Simulation summary

We ran B3LYP-D4/C-PCM on the first intermediate in the aqueous cleavage of the Ge-Ge bond of Ge(OH)F2-GeH3 (a cluster model of germanium) by HF2⁻ (3 further explicit waters, etchant at 1 mol/L, associative path; at this point: adduct) and found that its Ge–Ge distance to the leaving group is 2.438 Å. When the transition state in the aqueous oxidation of the Ge-Ge bond of Ge(GeH3)3-GeH3 (a cluster model of germanium) by H2O2 with NH3 (3 further explicit waters, etchant at 1 mol/L, its parts already together, one-step oxidation; at this point: 2 Ge-O bonds form, Ge-Ge breaks, O-O breaks and H transfer) is calculated with B3LYP-D4/C-PCM, the Ge–Ge distance to the leaving group is 2.605 Å, the magnitude of the unstable-mode frequency is 528 cm-1, the germanium–oxygen separation along the forming bond is 2.521 Å and the angle between the forming bond and the leaving-group bond is 47 deg.